Computed values

According to DFT-HSE06, CuSrSbS3 (P21/m) has a computed least direct gap of 1.78 eV, a computed band gap with spin-orbit coupling of 1.66 eV and a computed least direct gap with spin-orbit coupling of 1.69 eV.